{"compound": "gaseous NiF(dmamp)", "system": "name: (1-dimethylamino-2-methyl-2-propoxo)fluoronickel", "method": "G0W0@ωB97X-D3(BJ)//ωB97X-D3(BJ)", "remark": "not checked against measurements", "binding energy of occupied level 13 (counted from the highest, with levels of like energy grouped) [eV]": 12.2, "binding energy of occupied level 14 (counted from the highest, with levels of like energy grouped) [eV]": 12.4, "binding energy of occupied level 15 (counted from the highest, with levels of like energy grouped) [eV]": 12.5, "binding energy of occupied level 16 (counted from the highest, with levels of like energy grouped) [eV]": 12.5, "binding energy of occupied level 17 (counted from the highest, with levels of like energy grouped) [eV]": 12.6, "binding energy of occupied level 18 (counted from the highest, with levels of like energy grouped) [eV]": 13.0}
{"compound": "Si(OEt)4 adsorbed on a free monolayer of WS2", "system": "0.72 intact molecules per nm²", "method": "HSE06-D3//r2SCAN+rVV10", "remark": "not checked against measurements", "adsorption energy (negative if bound) [eV]": -1.06}
{"compound": "Ge–O bond cleavage in Ge(OH)3-OGe(OH)3 (a cluster model of GeO2) by OH⁻ in aqueous solution", "system": "+1 explicit H2O, [etchant] = 1 M, associative route", "method": "ωB97M-V/SMD//B3LYP-D4", "remark": "this method missed its lab check; with so few waters the barrier may be far off", "gas-phase electronic part of the Gibbs energy barrier at 25 °C [kJ/mol]": 56.3, "continuum solvation part of the Gibbs energy barrier at 25 °C [kJ/mol]": -12.9, "zero-point part of the Gibbs energy barrier at 25 °C [kJ/mol]": -3.8, "thermal enthalpy part of the Gibbs energy barrier at 25 °C [kJ/mol]": -0.3, "entropic (-TΔS) part of the Gibbs energy barrier at 25 °C [kJ/mol]": -2.2}
{"compound": "amorphous InGaZnO_x (In/Ga/Zn molar ratio 4/2/3)", "system": "In atom (with a share of the trapped electrons; neighbours O at 2.08, 2.15 and 2.16 Å; nearest metal In at 2.83 Å; 4.87 Å from the defect) at interstitial H (charge -1; as a hydroxyl; nearest metals Zn at 2.4 Å, In at 2.7 Å, In at 2.8 Å, In at 2.8 Å and Ga at 3.4 Å)", "method": "DFT-r2SCAN", "remark": "a learned potential made the glass; it may ionize in a larger cell; metals trap two of the electrons, and in HSE06 such forms are almost never as stable as charge +1; includes a lasting rearrangement of the glass", "gain of s electrons in the atom's sphere (relative to the same atom without the defect)": 0.18}
{"compound": "gas-phase dissociative electron attachment e⁻ + TiH(vinyl)3 → TiH(vinyl)2⁻ (rearranged) + C2H3", "method": "PBE0-D3(BJ)//ωB97X-D3(BJ)", "remark": "not checked against measurements", "thermochemical threshold energy at 0 K [eV]": 2.14}
{"compound": "hydroxylated monoclinic ZrO2 (-111) facet with 4.5 μ-OH groups per nm²", "system": "C atom (bonded to H and 2 C; one of 4 alike) of intact adsorbed HfCp2Cl2, at a coverage of 0.75/nm²", "method": "HSE06 ΔSCF on r2SCAN+rVV10 geometries", "remark": "not checked against measurements; partly dissociated, with a bond stretched by over 18%; at best metastable, as a reacted form is lower; a bond of the surface opens", "core-level C 1s binding-energy shift (relative to C bonded to H, 2 C and Hf in gaseous HfCp2Cl2) [eV]": -2.33}
{"compound": "elementary step HCOOH* → COOH* + H* on CO-covered Ru(10-15) with 8.9 preadsorbed CO per nm²", "system": "1.35 nm² surface supercell", "method": "RPBE//rev-vdW-DF2", "remark": "not checked against measurements; the layer rearranges into a higher form than its reference, and a lower one may exist; the search may have missed a lower arrangement of the layer", "reaction energy (each species adsorbed separately) [eV]": -0.10}
{"compound": "5-layer MoSe2 film with layer sequence AbA BcB AbA BcB CaC (anion sites in capitals, lettered from the bottom)", "system": "stacking listed bottom to top, anions in uppercase", "method": "r2SCAN+rVV10", "remark": "not checked against measurements", "conduction band minimum relative to the vacuum above (at 0.56 of the way from Γ to K) [eV]": -4.197, "share of the conduction band minimum on layer 1 from the bottom [%]": 10, "share of the conduction band minimum on layer 2 from the bottom [%]": 25, "share of the conduction band minimum on layer 3 from the bottom [%]": 40, "share of the conduction band minimum on layer 4 from the bottom [%]": 21, "share of the conduction band minimum on layer 5 from the bottom [%]": 5}
{"compound": "Al8SbAs7", "space_group": "F-43m", "system": "Hf on Al's site, an ordered alloy, on the 16e site with 4 As neighbours at a mean 2.48 Å", "method": "DD-RSH-CAM", "remark": "this method missed its lab check on levels", "zero phonon line (hole capture at charge 0) [eV]": 1.45, "relaxation energy (hole capture at charge 0) [eV]": 0.10, "emission peak if radiative (hole capture at charge 0) [eV]": 1.35, "emission width at 300 K (hole capture at charge 0) [eV]": 0.17}
{"compound": "rutile MgF2", "space_group": "P42/mnm", "system": "Bi on Mg's site", "method": "r2SCAN with HSE06 band edges", "zero phonon line (hole capture at charge 0) [eV]": 6.83, "relaxation energy (hole capture at charge 0) [eV]": 1.88, "mean phonon energy (hole capture at charge 0) [meV]": 51, "lower bound on the Huang Rhys factor (hole capture at charge 0)": 36.8, "classical barrier to nonradiative capture (hole capture at charge 0) [eV]": 3.27, "emission width at 300 K (hole capture at charge 0) [eV]": 0.84}
{"compound": "amorphous In-Ga-Zn oxide (In:Ga:Zn = 4:1:1)", "system": "O atom (neighbours In at 2.03 Å (which has 5 O), In at 2.12 Å (5 O), In at 2.16 Å (5 O); 2.71 Å from the defect) at an O vacancy holding one H (charge +1; as H on metal; the missing O was bonded to 3 In; nearest metals In at 2.1 Å, In at 2.3 Å, In at 2.5 Å, In at 3.1 Å and In at 3.2 Å)", "method": "DFT-r2SCAN", "remark": "not checked against measurements; a learned potential made the glass; without the cell's charged background, about 0.2 eV higher per unit of positive charge; with the core hole its sign may differ", "initial-state O 1s binding-energy shift (relative to its element's mean in the defect-free film) [eV]": -0.41, "initial-state O 1s binding-energy shift (relative to the same atom without the defect) [eV]": 0.41}
{"compound": "amorphous InGaZnO4 with 6.9 OH per nm²", "system": "band of the bend of OH bonded to two Zn (the higher in wavenumber of 2 such; one mode per cell) at the reacting site after the step O-MoO2Cl* + H2O → O-MoO2(OH)* + HCl (earlier: MoO2Cl2 binds at O-H and loses Cl as HCl), 1.2 nm² cell", "method": "r2SCAN+rVV10", "remark": "not checked against measurements; one small patch, and a learned potential made the glass; the product may have lower forms", "infrared intensity (per cell, field normal to the surface) [km/mol]": 3.8}
{"compound": "Ge(100)-(2×1), with one F on each dimer atom", "system": "etch step (*Ge)GeF3 + H2O(g) → *GeH + GeF3(OH)(g) (H2O breaking the last Ge-Ge back bond; once the site has reacted with 2 F2), 1.28 nm² cell", "method": "HSE06-D3(BJ)//r2SCAN+rVV10 with a ωB97M-V cluster correction", "remark": "r2SCAN+rVV10 missed its lab check on barriers; a barrierless path may exist; a higher saddle may lie on the way; other bonds change too; the saddle covers only a later part of the step", "activation barrier (from the adsorbed state) [eV]": 1.73, "transition-state energy (relative to the separated reactants) [eV]": 0.86}
{"compound": "amorphous indium gallium oxide with an atomic In:Ga ratio of 2:1", "system": "O atom (bonded to 3 In and 1 Ga; 2.56 Å from the defect) at an O vacancy (charge 0; the missing O was bonded to 2 In and 1 Ga; nearest metals Ga at 1.7 Å, In at 1.9 Å, In at 2.4 Å, In at 3.0 Å and Ga at 3.1 Å)", "method": "DFT-r2SCAN", "remark": "such values missed their lab check; a learned potential made the glass", "quadrupole coupling C_Q of ¹⁷O [MHz]": 1.72, "field-gradient asymmetry η": 0.21}
{"compound": "SiO2 on Si0.75Ge0.25(110) strained to Si", "system": "Si dangling bond (backed by three Si, a centre of the Pb family) near the interface, 0.9 Å into the Si0.75Ge0.25 from interface 1, total charge 0, reaction: Si-H + HF → Si-F + H2", "method": "HISS", "remark": "one path at one site in one model; not checked against measurements", "energy of the initial state relative to the neutral passivated site alone and HF in the gas [eV]": -0.12, "energy of the transition state relative to the neutral passivated site alone and HF in the gas [eV]": 1.71, "energy of the final state relative to the neutral passivated site alone and HF in the gas [eV]": -0.72, "reaction energy from separated reactants to separated products [eV]": -0.80}
{"compound": "GaAs", "space_group": "F-43m", "system": "substitutional C on the As site at the As-core vacancy-type Frank partial, b = 1/3⟨111⟩, line direction ⟨110⟩, stacking fault on (111), lowest-energy core structure found, one defect per 16.0 Å of dislocation line", "method": "HSE06 on r2SCAN geometries", "remark": "the same calculation in r2SCAN missed its lab check in Si; includes the potential of a charged line, which depends on the cell", "binding energy to the dislocation (positive if they attract, Fermi level 0.26 eV above the valence band) [eV]": 1.18, "binding energy to the dislocation (positive if they attract, Fermi level 1.22 eV above the valence band) [eV]": 0.55}